Computed values

We ran HSE06 on BaFe2O6 in P-31m (remark: not the ground state) and found that its bulk modulus is 105 GPa. When LuBa2PO6 in Fm-3m is calculated with MACE-MPA-0 (machine-learned potential), the bulk modulus is 146 GPa. We ran HSE06 on TiIrGe in P-6m2 and found that its bulk modulus is 220 GPa. We ran PBEsol on BiLi2RbBr6 in R-3 and found that its bulk modulus is 12 GPa.